crystal, space group, case, method, remark, result
amorphous HfOF2 model, -, "top Hf atom (originally bonded to 6 F) carrying 1 TMEDA (TMEDA = tetramethylethylenediamine), 1.39 nm² surface cell", r2SCAN+rVV10, one site of one small amorphous model, "Bader atomic charge of Hf 2.84 e; total Bader charge on the ligands 0.28 e; outward shift of the Hf atom 0.31 Å; shortest hafnium–surface bond length 2.09 Å; CN of Hf to the surface (remaining bonds, excluding ligands) 5"
the aqueous cleavage of the Si-O bond of Si(OSiH3)F2-OSiH3 (a cluster model of SiO2) by acid hydrolysis with H3O⁺, -, "no further explicit waters, etchant at 1 mol/L, associative path", PBE0-D3(BJ)/SMD//B3LYP-D4, "this method missed its lab check; with so few waters the separated reactants lie too high, so the etchant seems too reactive", "free energy of TS1 (Si–O formation with H transfer) relative to the isolated reactants at 25 °C 105.1 kJ mol⁻¹; ΔG(separated reactants → intermediate adduct) at 25 °C 70.5 kJ mol⁻¹; ΔG‡ of the second TS (Si–O scission with H transfer, 25 °C) measured from the separated reactants 99.8 kJ mol⁻¹; G(product complex) − G(separated reactants) at 25 °C 44.4 kJ mol⁻¹"
scandium-doped tetragonal HfO2 (space group P42/nmc) with Sc on 12.5% of its cation sites and compensating vacancies on 3.12% of its O sites, -, "polar-phase (001) in-plane lattice, ε_∥ = -2%, this phase in its lowest-energy epitaxial orientation, single quasirandom Hf28Sc4O62 supercell", HSE06 on r2SCAN+rVV10 geometries, not checked against measurements, "highest occupied state relative to that of the polar Pca2_1 film (anion alignment) -0.09 eV; anion-aligned conduction band edge, with the polar Pca21 film's conduction band edge as zero 0.48 eV"
(101)-oriented alpha-cristobalite SiO2 with 4.9 Q3 Si-OH surface sites per nm², -, "band of the O-H stretch of weakly hydrogen-bonded OH bonded to Si (one mode per cell) at the reacting site after the step O-HfCl3* + glycol → O-HfCl2(OCH2CH2OH)* + HCl (earlier: HfCl4 binds at O-H and loses Cl as HCl), cell area 1.6 nm²", DFT (PBEsol), not checked against measurements; another conformer than in r2SCAN+rVV10; the product may have lower forms, IR intensity per cell with the field normal to the surface 9.5 km/mol
wurtzite ZnO with Al on 4.17% of the cation sites and compensating vacancies on 2.08% of the cation sites, -, "stress-free, one quasi-random Zn45Al2O48 cell", DFT-LDA, -, a-axis lattice constant 3.181 Å; c-axis lattice constant 5.137 Å
Al, #225, "vacancy-assisted antimony migration, occupying the Al lattice site, associated with a missing Al atom", optB86b-vdW on r2SCAN geometries, the same calculation in r2SCAN missed its lab check on differences between solutes, "E_a for diffusion, equilibrium c_v 0.77 eV; activation energy for diffusion with a frozen-in vacancy concentration 0.25 eV"
zinc-blende GaAs, F-43m, "S on As's site next to interstitial H, charge +1, spin 1/2, about C3v symmetry, nucleus: As with 4 Ga at 2.42 to 2.45 Å, 4.57 Å from the atom with the most spin, mean of 3 alike", PBEsol on HSE06 geometries, this charge is never the stable one; the isotropic part lacks core polarization; in a test radical the isotropic part was over 25% off the all-electron value, ⁷⁵As isotropic hfcc 18.9 MHz; axial hyperfine interaction parameter b for ⁷⁵As (where A∥ = a + 2b) 14.3 MHz
the reaction RhCl(PF3)2* → Rh(PF3)2* + Cl* on Rh(211) precovered with 5.6 Cl per nm², -, 1.78 nm² cell, RPBE//rev-vdW-DF2, the saddle has no imaginary mode on a rigid slab; the clean surface's value is doubtful, "coverage-induced shift of the transition-state energy from its clean-surface value, both relative to the gas phase 2.05 eV"
cubic In2O3, -, "gallium–molybdenum complex (Ga_In–Mo_In), minimum-energy configuration at every charge state", HSE06 hybrid DFT, the supercell may bias an open shell's anisotropy; not checked against measurements, "lowest principal elastic dipole moment at charge +2 and E_F = E_v (positive sign: defect expands the lattice) -12.9 eV; P_2 (principal elastic dipole components ordered P_1 ≤ P_2 ≤ P_3, positive = expansive), q = +2, E_F = E_VBM -11.7 eV; largest principal elastic dipole component, q = +2, Fermi level referenced to and set at the VBM (positive sign for lattice dilation) -8.7 eV"
amorphous-phase La2Hf2O7, -, "reaction La-O + HF → La-F + H-O of one molecule with one La-O bond, one representative site: d(La–O) = 2.55 Å, attacked La neighbors 8 O, leaving O neighbors 1 Hf + 3 La, ∠La–O–X = 90°, 102°, 103° from this bond", PBE0-D3(BJ) on r2SCAN+rVV10 geometries, a learned potential made the glass, calculated Γ-point band gap of the cell before the molecule is introduced 6.05 eV
alpha-Al2O3, #167, "substitutional phosphorus on the oxygen site (P_O), charge state q = 0, spin S = 1/2", r2SCAN + T-matrix, not checked against measurements; leaves out scattering by the defect's spin or reorientation, "ν_res, lowest resonant scattering frequency of phonons, sharp or broad, from phase shifts 4.8 THz"
"La- and W-codoped o-ZrO2 (Pca2₁), La at 6.25% and W at 3.12% of the cation sublattice", -, "stress-free, single Zr29La2WO64 special quasirandom structure, collective polarization reversal through the nonpolar tetragonal intermediate", HSE06 on r2SCAN+rVV10 geometries, -, calculated band gap E_g (at the transition state) 4.39 eV